With ωB97M-V//r2SCAN+rVV10, we obtain for the reaction O-H* + V(NMe2)4 → O-V(NMe2)3* + HNMe2 (first ligand exchange) on OH-terminated α-cristobalite SiO₂(101), 4.9 single SiOH/nm² (1.63 nm² supercell) (remark: r2SCAN+rVV10 missed its lab check on barriers; a lower path may exist) an activation barrier (from the adsorbed state) of 0.13 eV, a transition-state energy (relative to the separated reactants) of -0.79 eV, a reverse barrier (from the adsorbed products) of 0.55 eV and an overall barrier (largest rise from any state to a later one, desorption included) of 0.28 eV.
With DD-r2SCAN, we obtain for the Fe interstitial (Feᵢ) in alpha-Al₂O₃ [R-3c] (total spin moment of 3 μB in the +1 charge state and 2 μB in the 0 charge state) a mass-weighted displacement ΔQ between the charge states (+1/0) of 1.18 amu^½ Å and a largest displacement of an atom between the charge states (+1/0) of 0.08 Å.
With transition-state theory on r2SCAN+rVV10 with PBEsol's prefactor, we obtain for a single Mn adatom on Rh(111) (remark: this method missed its lab check on barriers; the slab's magnetism may be an artefact) a rate per path of hopping in the easiest direction (25 °C) of 2.7e+10 s⁻¹ and a rate per path of hopping in the easiest direction (100 °C) of 6.5e+10 s⁻¹.
With harmonic transition-state theory on r2SCAN+rVV10//rev-vdW-DF2, we obtain for the reaction MoCp(CO)2(NO)* + O* → MoCp(CO)(NO)* + CO2* on Mo(110) precovered with 4.6 O per nm² (1.75 nm² cell) (remark: the same calculation in rev-vdW-DF2 missed its lab check on clean surfaces' barriers; the barrier may be too high, as the path starts above the reactants' lowest state; may be too fast, as any rise to the separated fragments isn't counted) a log10 of the forward rate constant in s⁻¹ (200 °C, per site at unit coverages) of -21.5, a log10 of the forward rate constant in s⁻¹ (300 °C, per site at unit coverages) of -15.4 and a log10 of the forward rate constant in s⁻¹ (400 °C, per site at unit coverages) of -11.2.
With r2SCAN molecular dynamics, we obtain for the recoil ejection of Cu from the surface of clean Cu(111) + 4.6 O/nm² (kick along the outward normal to Cu, 9 Cu-Cu and 1 Cu-O bonds to the surface, 1.10 Å below the highest atom, 0.66 nm² cell at 0 K, one trajectory at 6.947 eV recoil) a force pulling the Cu back (at 13.01 fs) of 1.70 eV/Å, a force pulling the Cu back (at 23.59 fs) of 1.11 eV/Å, a force pulling the Cu back (at 36.99 fs) of 1.62 eV/Å, a force pulling the Cu back (at 49.1 fs) of 1.82 eV/Å, a force pulling the Cu back (at 65.36 fs) of 1.72 eV/Å and a force pulling the Cu back (at 83.3 fs) of 1.60 eV/Å.
With RPBE//rev-vdW-DF2, we obtain for Ru(CH2CHCHCH2)(PhEt) adsorbed on Ru(0001) precovered with 10.1 H per nm² (1.59 nm² cell, PhEt: ethylbenzene) (remark: the same calculation in rev-vdW-DF2 missed its lab check on clean surfaces; an adsorbate's ring lies on the surface, and has nearly left its metal; a bond is so stretched that an adsorbate may be little more than its pieces; the search may have missed a lower arrangement of the layer) a change in adsorption energy from the clean surface (positive if weaker) of 0.76 eV.
Calculations on N on O's site in MgO [Fm-3m] (net spin 0 μB at charge +3 and 1 μB at charge +2) with HSE06 (remark: it has rearranged away from the named sites; a lower electronic state was found; one charge is never the lowest (negative U); such energies were too low in their lab check) yield a vertical emission energy if radiative (electron capture at charge +3) of 1.60 eV and a vertical photoionization energy (hole release from charge +3) of 4.94 eV.
With PBEsol on HSE06 geometries, we obtain for the vacancy–Li complex (VN–LiGa) in wurtzite GaN (charge 0, spin 1/2, about Cs symmetry, nucleus: Ga with 4 N at 1.94 to 1.97 Å, 3.08 Å from the atom with the most spin, mean of 2 alike) (remark: this charge is never the stable one; rough, as it's sensitive to the k-mesh; the isotropic part lacks core polarization) an isotropic ⁶⁹Ga hyperfine coupling a of 36.4 MHz and an axial ⁶⁹Ga hyperfine coupling b (A∥ = a + 2b) of 1.61 MHz.
With DD-PBE0 on HSE06 geometries, we obtain for the Y–P complex (YHf–PSi) in zircon-type HfSiO₄ (charge -1, spin 1/2, about C1 symmetry, nucleus: Si with 4 O at 1.62 to 1.63 Å, 5.47 Å from the atom with the most spin) (remark: this charge is never the stable one) a net spin on the atom (in its Voronoi cell) of 0.001 electrons.
With HSE06 ΔSCF on r2SCAN+rVV10 geometries, we obtain for a surface O atom (bonded to 3 La, and to Zr of the adsorbate; 0.4 Å below the adsorbate-free surface's top heavy atom) beside the adsorbed product of the step O-Zr(C5H5)(NMe2)2* + H2O → O-Zr(C5H5)(NMe2)(OH)* + HNMe2 (earlier: ZrCp(NMe2)3 binds at O-H and loses NMe2 as HNMe2) on hydroxylated hexagonal La2O3(0001), with 10.0 OH per nm² (coverage 0.83 per nm²) (remark: its lab check passed, but had no case like this; one of several forms of this termination; the surface is metastable, as it has a lower form; the substrate's O line converged slowly; the product may have lower forms; a little less sure, as it converged slowly) a core-level O 1s binding-energy shift (relative to the substrate's own line) of 0.21 eV.
Calculations on intact adsorbed Hf(NEtMe)4 on Ir(111) (clean surface) (surface coverage 0.63 nm⁻²) with r2SCAN on r2SCAN+rVV10 geometries yield a work function with the adsorbate of 4.12 eV.
Calculations on the reaction Al-O + HCl → Al-Cl + H-O of one molecule with one Al-O bond in LaAlO₃ in non-crystalline form (one representative site: d(Al–O) = 1.76 Å, attacked Al neighbors 4 O, leaving O neighbors 2 Al + 1 La, ∠Al–O–X = 120°, 134° from this bond) with rev-vdW-DF2 on r2SCAN+rVV10 geometries (remark: the same calculation in r2SCAN+rVV10 missed its lab check on reaction energies; a learned potential made the glass; other bonds change too; the search is unsure in glasses with a metal; the molecule falls apart with no barrier; the attacked bond doesn't fully break) yield a reaction energy (from the free gas and the empty glass, negative if favourable) of 0.82 eV.
With r2SCAN+rVV10, we obtain for tetrakis(dimethylamido)hafnium(IV) on the bare (110) face of niobium (intact molecule, surface coverage 0.81 nm^-2) a net Bader charge on the adsorbate of -0.64 e and a work function change on adsorption of -1.58 eV.
Calculations on the gas-phase protolysis transition state [NbI₅···(CH₃)₂NNH₂]‡ leading to Nb(CH₃N(CH₃)NH)I4 + HI (S = 0 pathway) with ωB97X-D3(BJ) yield a Nb-I distance (breaking bond) of 4.05 Å, a Nb-I Mayer bond order (breaking bond) of 0.17, a H-N distance (breaking bond) of 1.10 Å, a H-N Mayer bond order (breaking bond) of 0.68, a Nb-N distance (forming bond) of 2.13 Å and a Nb-N Mayer bond order (forming bond) of 1.12.
Calculations on a surface Si atom (bonded to N and 2 Si, and to C of the adsorbate; 1.5 Å below the adsorbate-free surface's top heavy atom) beside reacted C2H4 (inserted into a surface Si-Si bond) on NH₂/H-terminated Si(100)-(2×1) (one of each per dimer, all NH₂ on the same side of the dimer row) (surface coverage 0.85 nm⁻²) with r2SCAN on r2SCAN+rVV10 geometries (remark: other products may be lower) yield a Bader charge of Si (ground state) of 1.55 e and a Bader charge of Si (with the core hole, counting its charge) of 0.39 e.
Calculations on interstitial H in amorphous In-Zn oxide (In:Zn = 2:1) (168-atom sample no. 4) with HISS (remark: a learned potential made the glass; the activation energy is too high, to judge by measurements) yield a long-range migration barrier from the deepest site (charge +1) of 1.21 eV.
Calculations on a freestanding (101)-oriented ZrO₂ thin film 8 cation layers thick, cut from the ferroelectric orthorhombic Pca2_1 phase (polar axis ∥ c, 1×2 cell (74 Å²), OH⁻ adsorption on the (+) face and H⁺ adsorption on the (−) face, 1 each per cell) with r2SCAN on r2SCAN+rVV10 geometries (remark: not checked against measurements; includes the effect of the field from its faces' net charge; the bare film is only metastable) yield an energy change from the bare film (per pair of charges put on the faces, taking up H2O, negative if favorable) of -3.674 eV.
With r2SCAN+rVV10 on rev-vdW-DF2 geometries, we obtain for an ordered monolayer of the alkyne C20H38 (R-C≡CH → RCC* + ½ H2, R = octadecyl) on bare W(110) (remark: not checked against measurements; a small difference, which magnifies errors) a reaction energy per added molecule (on going from 3.54 to 4.04 per nm², negative if favourable) of -4.7 eV and a reaction energy per added molecule (on going from 4.04 to 4.72 per nm², negative if favourable) of -5.4 eV.
With DD-r2SCAN, we obtain for Cu substituting for Y (CuY) in cubic Y₂O₃ [Ia-3] (Y site, CN = 6 (O), d_avg = 2.28 Å, M = 2 μB (q = +2), 1 μB (q = +1)) (remark: the same atoms are lower as another defect; such values missed their lab check) a vertical emission energy if radiative (electron capture at charge +2) of 4.33 eV.
With r2SCAN ΔSCF on r2SCAN+rVV10 geometries, we obtain for a surface Hf atom (bonded to 4 O and 2 F, and to Cl of the adsorbate; 1.1 Å below the adsorbate-free surface's top heavy atom) beside reacted SiCl4 (split into Cl3Si (on Hf and O) and Cl (on Hf)) on fluorinated monoclinic HfO₂(001) surface with 7.6 bridging F atoms per nm² (surface coverage 0.95 nm⁻²) (remark: its lab check passed, but had no case like this; one of several forms of this termination; the surface is metastable, as it has a lower form; other products may be lower; less sure for a transition metal in a compound) a core-level Hf 4f7/2 binding-energy shift (relative to the substrate's own line) of 0.10 eV, an initial-state part of the Hf 4f7/2 shift (relative to the substrate's own line) of -0.13 eV and a final-state (screening) part of the Hf 4f7/2 shift (relative to the substrate's own line) of 0.23 eV.
With r2SCAN, we obtain for Pt substituting for Zr (PtZr) in ZrHfO₄ [P2₁] (ordered phase of the alloy) (remark: the spin is unsure) a unpaired electrons (charge +3) of 1, a unpaired electrons (charge +1) of 1, a unpaired electrons (charge 0) of 0.0, a unpaired electrons (charge -1) of 1, a unpaired electrons (charge -2) of 0.0 and a unpaired electrons (charge -4) of 0.0.
Calculations on a germanium vacancy close to the Ge(001)/GeO₂ interface (0.9 Å into the Ge from interface 1, at a site bonded to 2 Ge + 2 O, Fermi level at the VBM of Ge, against Ge) with r2SCAN (remark: one site in one model; includes a wider rearrangement of the stack; the carrier is trapped on other atoms nearby; not converged with the cell's size; not checked against measurements) yield a formation energy (charge -1) of 1.95 eV.
Calculations on an In atom (neighbours O at 2.17, 2.18, 2.21, 2.21, 2.29 and 2.30 Å; nearest metal Zn at 3.02 Å; 7.31 Å from the defect) at an O vacancy holding one H (charge 0; as H on metal; the missing O was bonded to 3 In; nearest metals In at 2.1 Å, In at 2.2 Å, In at 2.3 Å, Ga at 3.0 Å and Zn at 3.4 Å) in amorphous 4:2:3 indium-gallium-zinc oxide with HSE06 on r2SCAN geometries (remark: not checked against measurements; a learned potential made the glass; it may ionize in a larger cell; this method's Ga and In couplings were 30 to 70% too small in two measured radicals; the isotropic part lacks core polarization; this form is never the stable one in HSE06) yield an isotropic ¹¹⁵In hyperfine coupling of 88.0 MHz, a principal ¹¹⁵In hyperfine value (smallest in size) of 87.0 MHz, a principal ¹¹⁵In hyperfine value (middle in size) of 87.0 MHz and a principal ¹¹⁵In hyperfine value (largest in size) of 90.0 MHz.
With LAK on r2SCAN geometries, we obtain for an O atom (neighbours Ga at 1.84 Å (which has 4 O), In at 2.23 Å (4 O), Zn at 2.35 Å (5 O), In at 2.40 Å (6 O); 5.22 Å from the defect) at an O vacancy holding one H (charge 0; as H on metal; the missing O was bonded to 3 In; nearest metals In at 2.0 Å, In at 2.2 Å, In at 2.3 Å, Zn at 3.1 Å and In at 3.1 Å) in am-InGaZnO₄ (remark: a learned potential made the glass; the structure isn't a minimum in HSE06; it may ionize in a larger cell; this form is never the stable one in HSE06) a net s spin on the atom (in its PAW sphere) of 0.004 electrons and a net p spin on the atom (in its PAW sphere) of 0.041 electrons.
Calculations on an O atom (bonded to 4 In; 2.80 Å from the defect) at an O vacancy (charge +2; the missing O was bonded to 3 In; nearest metals In at 2.0 Å, In at 2.1 Å, In at 2.2 Å, In at 3.4 Å and In at 3.6 Å) in am-In₂O₃ with HSE06 on r2SCAN geometries (remark: such values missed their lab check; a learned potential made the glass) yield a quadrupole coupling C_Q of ¹⁷O of 1.04 MHz.
Calculations on Al,Cl-codoped t-ZrO₂ (P42/nmc) with 3.12% Al on the cation sublattice and 1.56% Cl on the anion sublattice (stress-free, Zr₃₁AlO₆₃Cl SQS supercell, one configuration) with r2SCAN (remark: not checked against measurements) yield a mean optical permittivity of 5.02.
Calculations on the reaction AlH3(N(CH3)3)* → AlH3* + N(CH3)3* on Al-terminated θ-CuAl2(001) precovered with 1.1 hfac per nm² (1.83 nm² cell, hfac: hexafluoroacetylacetonate) with optB88-vdW//rev-vdW-DF2 (remark: the same calculation in rev-vdW-DF2 missed its lab check on clean surfaces' barriers; the saddle has no imaginary mode on a rigid slab) yield an activation barrier from the adsorbed reactant of 1.07 eV and an energy of the transition state relative to the gas-phase reactant of -0.91 eV.
Calculations on Pt_6 on ML 1T-PtSe₂ (energetically preferred flat adsorption geometry) with r2SCAN+rVV10 yield a shortest Pt-Pt distance within the cluster of 2.52 Å, a shortest distance to a surface Se atom of 2.32 Å, a net Bader charge on the cluster of -0.49 e, a net Hirshfeld spin moment on the cluster of 0.0 μB and an adhesion energy against the free cluster frozen in this shape (positive if bound) of 6.19 eV.
With rev-vdW-DF2, we obtain for the reaction RhCl(CO)2* → Rh(CO)2* + Cl* on Si-terminated MnP-type RhSi(011) (axes b < a < c) precovered with 12.6 Si per nm² (1.58 nm² cell) (remark: the saddle has no imaginary mode on a rigid slab; the search may have missed a lower arrangement of the layer; the saddle is mainly another motion than the bond's breaking) a Rh-Cl distance in the transition state (breaking bond) of 2.53 Å, a net Bader charge on the adsorbate in the transition state of -0.82 e and a zero-point correction to the forward barrier of 0.00 eV.
With BEEF-vdW on rescaled rev-vdW-DF2 geometries, we obtain for Al-terminated NiAl(100) with one Al atom in the surface plane replaced by Mo (remark: the same calculation in rev-vdW-DF2 missed its lab check on pure metals) a segregation energy (from the like site 5.7 Å deep, negative if this site is favored) of -0.48 eV.
Calculations on Be on B's site next to a vacancy of B in h-BN [P63/mmc] (at the measured lattice, charge -1, spin 1/2, about C1 symmetry, nucleus: B with 3 N at 1.39 to 1.44 Å, 1.41 Å from the atom with the most spin) with r2SCAN on HSE06 geometries (remark: in a test radical the isotropic part was over 25% off the all-electron value) yield an isotropic ¹¹B hyperfine coupling a of -17.9 MHz and an axial ¹¹B hyperfine coupling b (A∥ = a + 2b) of 5.57 MHz.
Calculations on Rh substituting for Zn (RhZn) in Zn₃MgSe₄ [P-43m] (ordered phase of the alloy) with HSE06 yield a distance from the Rh atom to its nearest neighbour, Se (charge +1) of 2.42 Å, a displacement of the Rh atom from the lattice site (charge +1) of 0.01 Å, a distance from the Rh atom to its nearest neighbour, Se (charge 0) of 2.50 Å, a displacement of the Rh atom from the lattice site (charge 0) of 0.01 Å, a distance from the Rh atom to its nearest neighbour, Se (charge -1) of 2.49 Å and a displacement of the Rh atom from the lattice site (charge -1) of 0.29 Å.